Simulation summary

formula; system; functional; work function φ [eV]
Rh₅CoAl₄; (110) film, about 8 Å thick; DFT-HSE06; 4.66